Computed values

An O atom (bonded to 2 In and 1 Ga; 3.99 Å from the defect) at interstitial H (charge +1; as a hydroxyl; nearest metals Ga at 2.4 Å, In at 2.6 Å, Ga at 2.7 Å, Ga at 2.7 Å and In at 3.2 Å) in amorphous mixed oxide of indium, gallium and zinc in the atomic proportions 3:2:1 was studied in LAK on r2SCAN geometries (remark: such values missed their lab check; a learned potential made the glass; the sign means little, as η is near 1), where its ¹⁷O quadrupole coupling constant (C_Q) equals 4.76 MHz.
Within r2SCAN on HSE06 geometries, a nearest-neighbor B_C–Sc_Si pair in 4H-SiC (space group #186) (4H polytype, charge -1, spin 1/2, on the hexagonal site of C and the quasi-cubic site of Si, about Cs symmetry, nucleus: Si with 4 C at 1.86 to 1.89 Å, 4.52 Å from the atom with the most spin, mean of 2 alike) (remark: the isotropic part lacks core polarization) is found to have a ²⁹Si Fermi contact term of -17.4 MHz and a ²⁹Si dipolar hyperfine coupling T (A∥ = a_iso + 2T) of -2.35 MHz.
An O atom (bonded to 1 In, 1 Ga and 2 Zn; 3.17 Å from the defect) at an O vacancy holding one H (charge +1; as H on metal; the missing O was bonded to 1 In and 2 Ga; nearest metals Ga at 1.7 Å, Ga at 2.2 Å, In at 2.3 Å, In at 3.0 Å and Zn at 3.4 Å) in amorphous mixed oxide of indium, gallium and zinc in the atomic proportions 2:1:1 was studied in DFT (r2SCAN) (remark: such values missed their lab check; a learned potential made the glass), where its ¹⁷O quadrupole coupling constant (C_Q) equals 3.52 MHz and its asymmetry parameter of the nuclear quadrupole interaction equals 0.65.
An In atom (bonded to 5 O at 2.04 to 2.25 Å) in amorphous In-Zn oxide (In:Zn = 2:1) (defect-free, quenched sample 8) was studied in LAK on r2SCAN geometries (remark: such values missed their lab check, which had only other elements; a learned potential made the glass), where its ¹¹⁵In nuclear quadrupole coupling constant (C_Q) equals 215 MHz.
Within G0W0@ωB97X-D3(BJ)//ωB97X-D3(BJ), gaseous tBu (name: tert-butyl radical) (remark: not checked against measurements) is found to have a negative of the energy of occupied level 7 relative to vacuum, counted from the highest, degenerate levels grouped of 15.2 eV, a negative of the energy of occupied level 8 relative to vacuum, counted from the highest, degenerate levels grouped of 15.5 eV, a negative of the energy of occupied level 9 relative to vacuum, counted from the highest, degenerate levels grouped of 17.5 eV, a negative of the energy of occupied level 10 relative to vacuum, counted from the highest, degenerate levels grouped of 18.1 eV, a negative of the energy of occupied level 11 relative to vacuum, counted from the highest, degenerate levels grouped of 22.5 eV and a negative of the energy of occupied level 12 relative to vacuum, counted from the highest, degenerate levels grouped of 25.2 eV.
Within dielectric-dependent r2SCAN hybrid on r2SCAN geometries, Cd on Ga's site at the Sb core of the 30° Shockley partial in GaSb (space group F-43m) (Burgers vector 1/6⟨112⟩, line along ⟨110⟩, glide plane (111), core structure: glide set, with its core atoms paired along the line, one defect per 17.3 Å of line) (remark: the same calculation in r2SCAN missed its lab check in Si; includes the potential of a charged line, which depends on the cell; an electronic state is unsure) is found to have a defect–dislocation binding energy for q = -1, positive for attraction of 0.43 eV.
A nearest-neighbor Nb_Hf–Nᵢ pair in baddeleyite-type HfO₂ (charge state 0, at the O site coordinated by 3 Hf at 2.04–2.14 Å) was studied in DFT (r2SCAN) (remark: such values missed their lab check, which had only other elements), where its initial-state Hf 4f BE shift vs. pristine bulk (one atom, 2.5 Å from defect center) equals -0.01 eV, its initial-state Hf 4f BE shift vs. pristine bulk (one atom, 3.0 Å from defect center) equals -0.07 eV and its initial-state Hf 4f BE shift vs. pristine bulk (one atom, 3.6 Å from defect center) equals 0.14 eV.
Within RPBE//rev-vdW-DF2, the step in which adsorbed MoO₂I₂ and adsorbed Al react to give adsorbed MoO₂I and adsorbed AlI on Mo(111) (remark: this method puts whole depositions too far uphill; a bond is so stretched that an adsorbate may be little more than its pieces; a pose with a barely broken bond is lower) is found to have a reaction energy with each species adsorbed separately of 0.32 eV.
the HI adsorbate on a tetragonal MoSi₂(112) slab with Si termination and a pre-existing I adlayer of 5.6 atoms nm⁻² (in-plane cell area 1.24 nm²) was studied in rev-vdW-DF2 (remark: the surface itself rearranges; the search may have missed a lower arrangement of the layer), where its intramolecular I–H bond length of the adsorbed species equals 1.64 Å.
Within B3LYP-D4/C-PCM with no outer waters, the [Co(C₄H₅O₆)(H₂O)₄]2+ cation in aqueous media (octahedral, singlet, ligand bound by 1 alcohol OH and 1 carboxyl O, protonated at alcohol O, carboxyl O and coordinated alcohol O; ligand, in any protonation state: L-tartrate) is found to have a highest harmonic vibrational frequency of 3773 1/cm.
gaseous RuH2F2 (name: difluorodihydridoruthenium) was studied in G0W0@ωB97X-D3(BJ)//ωB97X-D3(BJ) (remark: not checked against measurements), where its negative of the energy of occupied level 13 relative to vacuum, counted from the highest, degenerate levels grouped equals 17.1 eV, its negative of the energy of occupied level 14 relative to vacuum, counted from the highest, degenerate levels grouped equals 35.5 eV and its negative of the energy of occupied level 15 relative to vacuum, counted from the highest, degenerate levels grouped equals 36.2 eV.
Within ωB97M-V//r2SCAN+rVV10, the reaction O-AlMe(OiPr)* + OH → O-Al(OH)(OiPr)* + Me (ligand's substitution by a radical; following O-H* + AlMe2(OiPr) → O-AlMe(OiPr)* + CH4; the grafted Al is bonded to one O and one OH of the surface) on α-cristobalite SiO₂(101) with single silanols (one OH per surface Si) at 4.9 per nm² (A = 1.63 nm² per surface cell) (remark: not checked against measurements; a barrierless path may exist; an electron probably moves on adsorption; the saddle may be that of another motion; the surface has already gained unpaired spins) is found to have an activation energy with respect to the adsorbed reactant of 0.30 eV.
Within PBEsol on HSE06 geometries, a nearest-neighbor Sc_Hf–Si_Hf pair in ordered Hf₀.₅Zr₀.₅O₂ (space group #7) (polar orthorhombic phase, Hf and Zr in alternate (001) planes, charge 0, spin 1/2, about C1 symmetry, nucleus: Zr with 7 O at 2.04 to 2.34 Å, 3.53 Å from the atom with the most spin) (remark: a lower, rearranged state exists; the isotropic part is numerically unsure by about 3 MHz; the isotropic part lacks core polarization) is found to have a ⁹¹Zr isotropic hyperfine coupling constant of 3.99 MHz.
Within RPBE//rev-vdW-DF2, decomposition of Ti(CH₃)Cl₃* to TiCl₃* + CH₃* on C54-structured TiSi₂(111) with Si termination and a precoverage of 17.6 Ti/nm² (in-plane cell area 1.36 nm²) (remark: the clean surface's value is doubtful) is found to have a change in transition-state energy from the clean surface, with both energies relative to the gas of -3.46 eV.
An O atom (of a hydroxyl; neighbours Ga at 1.89 Å (which has 4 O), In at 2.16 Å (5 O), In at 2.61 Å (6 O); H at 1.040 Å; 1.04 Å from the defect) at interstitial H (charge +1; as a hydroxyl; nearest metals Ga at 2.4 Å, Ga at 2.7 Å, In at 2.8 Å, In at 2.8 Å and In at 2.8 Å) in amorphous In-Ga-O with In:Ga = 1:1 (1 eV smearing, energy calibration from the experimental ZnO peak position) was studied in LAK with a full core hole on r2SCAN geometries (remark: not checked against measurements; a learned potential made the glass), where its maximum cross-section σ_max of the 1st of 2 O K-edge absorption peaks equals 0.85 Mb and its O K-edge absorption cross section at the 2nd of 2 peaks equals 1.26 Mb.
The 14 O atoms (those within 4 Å of the defect) at an O vacancy holding one H (charge +1; as H on metal; the missing O was bonded to 3 Ga; nearest metals Ga at 1.9 Å, Ga at 2.1 Å, Ga at 2.4 Å, Ga at 3.4 Å and Ga at 3.6 Å) in amorphous In-Ga-O with In:Ga = 1:5 was studied in DFT (r2SCAN) (remark: not checked against measurements; a learned potential made the glass; includes a lasting rearrangement of the glass; without the cell's charged background, about 0.2 eV higher per unit of positive charge), where its initial-state ⟨EB(defect) − EB(no defect)⟩ for the O 1s level of the same atoms equals 0.16 eV.
the aqueous oxidation of the Si-Ge bond of SiH2(OH)-GeH3 (a cluster model of SiGe) by H2O2 with HCl (3 further explicit waters, etchant at 1 mol/L, its parts already together, multistep oxidation) was studied in ωB97M-V/SMD//B3LYP-D4 (remark: this method missed its lab check; ωB97M-V's barriers for Ge and SiGe are far above those from measured etch rates), where its gas-phase electronic energy term in the Gibbs free energy barrier ΔG‡ at 25 °C equals 0.4 kJ mol⁻¹, its implicit-solvent correction to the activation free energy at 25 °C equals 34.5 kJ mol⁻¹, its ΔZPE‡ at 25 °C equals -0.3 kJ mol⁻¹, its thermal enthalpy contribution to the Gibbs free energy of activation at 25 °C equals -0.6 kJ mol⁻¹ and its activation entropy term −TΔS‡ at 25 °C equals 51.7 kJ mol⁻¹.
the F_O defect in a-Ga-Zn-O (Ga/Zn = 1/1) (at the oxygen site bound to gallium at 1.92 and 1.96 Å and to zinc at 2.00 and 2.21 Å prior to defect formation) was studied in hybrid DFT (HSE06) (remark: a learned potential made the glass; not checked against measurements; one site in one model), where its Ec − ε(1-/1+) equals -0.30 eV.
Within transition-state theory with Eckart tunneling on r2SCAN-D4//ωB97X-D3(BJ), the gas-phase oxidative addition of HI to Ir(CH₂CHCH₂)(CO)₃ to form IrH(CH₂CHCH₂)I(CO)₃ (remark: the same calculation in ωB97M-V missed its lab check on rates; part of the path wasn't followed, so the barrier may be higher; may be far slower at low pressure) is found to have a log10 of the bimolecular rate constant in cm³/(molecule·s) at 100 °C (high-pressure limit) of -17.3, a log10 of the bimolecular rate constant in cm³/(molecule·s) at 200 °C (high-pressure limit) of -16.4, a log10 of the bimolecular rate constant in cm³/(molecule·s) at 300 °C (high-pressure limit) of -15.8 and a log10 of the bimolecular rate constant in cm³/(molecule·s) at 400 °C (high-pressure limit) of -15.4.
gaseous SiI(OMe)2 (name: iododimethoxosilicon) was studied in G0W0@ωB97X-D3(BJ)//ωB97X-D3(BJ) (remark: not checked against measurements), where its negative of the energy of occupied level 7 relative to vacuum, counted from the highest, degenerate levels grouped equals 12.2 eV, its negative of the energy of occupied level 8 relative to vacuum, counted from the highest, degenerate levels grouped equals 12.3 eV, its negative of the energy of occupied level 9 relative to vacuum, counted from the highest, degenerate levels grouped equals 12.6 eV, its negative of the energy of occupied level 10 relative to vacuum, counted from the highest, degenerate levels grouped equals 13.5 eV, its negative of the energy of occupied level 11 relative to vacuum, counted from the highest, degenerate levels grouped equals 13.9 eV and its negative of the energy of occupied level 12 relative to vacuum, counted from the highest, degenerate levels grouped equals 15.4 eV.
the gas-phase protolysis NbCp(CO)4 + HCOOH → Nb(HCOO)(CO)4 + CpH was studied in r2SCAN-D4//ωB97X-D3(BJ) (remark: the same calculation in ωB97M-V missed its lab check on activation energies), where its H(TS) − H(separated reactants) at 298 K on the singlet (S = 0) surface equals 119.7 kJ mol⁻¹.
Within binary-encounter-Bethe (BEB) theory on G0W0 levels//ωB97X-D3(BJ), gaseous Si(NMe2)3(OEt) (name: tris(dimethylamino)(ethoxy)silane) (remark: not checked against measurements) is found to have a position of the maximum in the electron ionisation cross-section of 74 eV.
Within r2SCAN+rVV10 with HSE06 band edges, a Cd_Al center in AlSb (remark: a further charge may be stable; this method missed its lab check) is found to have a highest stable charge state of 0.00 e and a lower end of the stable charge-state range of -1 e.
Within transition-state theory with Eckart tunneling on PW6B95-D3(BJ)//ωB97X-D3(BJ), the gas-phase protolysis BBr3 + HN(CH3)2 → BBr2N(CH3)2 + HBr (remark: the same calculation in ωB97M-V missed its lab check on rates; overstated, as the saddle lies below the reactants) is found to have a log10 of the bimolecular rate constant in cm³/(molecule·s) at 100 °C (high-pressure limit) of -12.3, a log10 of the bimolecular rate constant in cm³/(molecule·s) at 200 °C (high-pressure limit) of -12.9, a log10 of the bimolecular rate constant in cm³/(molecule·s) at 300 °C (high-pressure limit) of -13.2 and a log10 of the bimolecular rate constant in cm³/(molecule·s) at 400 °C (high-pressure limit) of -13.4.